DFT results

Mn5Si3-type Y5Si3, ion: Y, by: vacancy, directions: 1 / a learned potential (on structures that it relaxed and DFT didn't) / ML-potential V_Y hopping barrier E_mig for the easiest percolating pathway: 1.31 eV